| crystal | case | functional | remark | shift in Hf 4f core-electron binding energy (CEBE) on going from HfF₄ gas (vacuum-level zero) to the solid (Fermi-level zero) [eV] |
|---|---|---|---|---|
| Ti₃AlC–monoclinic HfO₂–Ti₃AlC junction with all three layers (001)-oriented | Hf atom (bonded to 4 O at 1.96 to 2.34 Å, 1 Al at 3.05 Å and 1 La at 3.33 Å; bonded to the added La; 2.8 Å into the monoclinic HfO2(001) from the electrode's outer plane) at La on Ti's site (0.5 Å outside the electrode's outer plane) in a stack | LAK ΔSCF on r2SCAN geometries | atoms' shifts narrowly missed their lab check; one small model of the interface; atoms move off their sites; the stack's own moments are left out; a final state screened by an electron from the metal, up to 1 eV under the poorly screened one; the oxide's binding energies are probably too high | -9.03 |